| compound | symmetry | functional | difference between the lowest direct and fundamental band gaps (E_dir − Eg) in DD-r2SCANH [eV] |
|---|---|---|---|
| ScSiS3 | R-3, #148 | DD-r2SCANH | 0.09 |
| Sr3Be4N4Te | P4/nbm, #125 | DD-r2SCANH with spin-orbit coupling | 0.07 |
| CO2-V | - | DD-r2SCANH | 0.25 |
| CsAuF6 | R-3 | DD-r2SCANH with spin-orbit coupling | 0.09 |
| PbTa2O6 | C2/c | DD-r2SCANH with spin-orbit coupling | 0.00 |
| zircon-type ScPO4 | I41/amd, #141 | DD-r2SCANH | 0.29 |
| K2BiF5 | Cmcm, #63 | DD-r2SCANH with spin-orbit coupling | 0.04 |
| MgHgO2 | R-3m, #166 | DD-r2SCANH with spin-orbit coupling | 0.53 |
| NaYTiO4 | Pnma, #62 | DD-r2SCANH with spin-orbit coupling | 0.11 |
| Na3MgH5 | P4/mbm, #127 | DD-r2SCANH | 0.29 |
| RbTlO2 | R-3m, #166 | DD-r2SCANH with spin-orbit coupling | 0.10 |
| Zn2GaAl3O8 | R-3m, #166 | DD-r2SCANH with spin-orbit coupling | 0.00 |
| Li3SbO4 | P2/c | DD-r2SCANH with spin-orbit coupling | 0.14 |
| LiCuO2 | Cmme, #67 | DD-r2SCANH with spin-orbit coupling | 0.48 |
| cubic HgF2 | - | DD-r2SCANH with spin-orbit coupling | 0.00 |
| ZnIn2Te2O10 | P42/mnm, #136 | DD-r2SCANH with spin-orbit coupling | 0.00 |
| CuAlSiSe4 | I-4, #82 | DD-r2SCANH with spin-orbit coupling | 0.00 |
| LiSiBO4 | C2221, #20 | DD-r2SCANH | 0.00 |
| TlBaOBr | C2/m | DD-r2SCANH with spin-orbit coupling | 0.13 |
| InI | Fm-3m | DD-r2SCANH with spin-orbit coupling | 0.00 |
| cubic PbF2 | - | DD-r2SCANH with spin-orbit coupling | 0.13 |
| B4O5S | P-1 | DD-r2SCANH | 0.18 |
| BN | P3112, #151 | DD-r2SCANH | 0.31 |
| LaLuAl2O6 | Pmn21, #31 | DD-r2SCANH with spin-orbit coupling | 0.00 |